Calculated properties

Compound, Case, Method, Remark, Electron work function [eV]
GaSbTe3, sheet, PBEsol, -, 4.96
Hf3SnSe2S6, "sheet, +1.5% in-plane biaxial strain", PBEsol, -, 6.30
SnReS4, sheet, r2SCAN, -, 5.65
NbS2, sheet, rev-vdW-DF2, -, 6.31
TiBr3 (titanium tribromide), "sheet, -0.75% in-plane biaxial strain", PBEsol, -, 4.88
ordered W0.5Mo0.5Te2, "sheet, +4% in-plane biaxial strain", PBEsol, -, 4.71
TiSSe, sheet, PBEsol, -, 5.52
TiMo2Se6, "sheet, on the lattice of TiMo2S6", PBE, -, 4.95
WReSSe3, sheet, PBEsol, doubtful, 4.15
CrTe2 (chromium ditelluride), sheet, LDA, not the ground state, 5.31
VNbTe4, sheet, PBEsol, -, 5.04
MnTiO2Br2, sheet, PBEsol, doubtful, 5.60
ReSSe, sheet, PBEsol, doubtful, 4.07
GeIn2Te4, sheet, PBEsol, -, 5.18
WSe2, sheet, r²SCAN+rVV10, -, 4.44
AlPSe2Te2, "sheet, fixed AlVSe2Te2 cell", HSEsol, doubtful: this k-mesh is coarse for a metal, 5.28
ordered GeSTe0.5Se0.5, "sheet, -1.6% in-plane biaxial strain", PBE, doubtful, 4.82
HfVS4, sheet, LDA, -, 5.94
MoReSe4, "sheet, uniaxial strain ε_yy = +0.8%, y in-plane and ⊥ shortest lattice vector", PBEsol, -, 4.41
NbSe2 (niobium diselenide), sheet, PBE, -, 4.91
MoVS4, "sheet, +2% uniaxial strain in its plane, at right angles to a shortest lattice vector, other dimensions held", r2SCAN, -, 6.15
MoTe2 (molybdenum ditelluride), sheet, r2SCAN, -, 4.66
In2SSeTe, sheet, HSE06, doubtful: this k-mesh is coarse for a metal, 5.81
C (carbon), sheet, PBEsol, doubtful, 4.31
NbW3S8, sheet, PBE, -, 5.82
Nb2CS2, "sheet, ε = +3% along the shortest lattice translation, zero transverse strain", r2SCAN, -, 5.76
PbTl2GeTe2, "sheet, uniaxial ε = -2.4% along the shortest lattice translation", PBE, doubtful, 5.02
ZrSnSe4, sheet, PBEsol, -, 5.97
SbVSe4, "sheet, uniaxial strain ε_yy = +1.6%, y in-plane and ⊥ shortest lattice vector", PBE, -, 5.30
TiSnSe4, sheet, PBE, -, 5.61
ZrSn2Te6, sheet, HSE06, doubtful: this k-mesh is coarse for a metal, 5.10
Sb2OSe2, sheet, optB88-vdW, -, 4.74